Computed values

1. transition state in the aqueous cleavage of the Si-Si bond of Si(SiH3)(OH)2-SiH3 (a cluster model of silicon) by acid hydrolysis with H3O⁺, 3 further explicit waters, etchant at 1 mol/L, direct path with no adduct; at this point: Si-O forms, Si-Si breaks and 3 H transfers: B3LYP-D4/C-PCM internuclear distance of the scissile Si–Si bond to the leaving group 3.294 Å, absolute value of the imaginary frequency 99 cm^-1, forming Si–O bond distance 1.692 Å, attack angle relative to the bond to the leaving group 174 °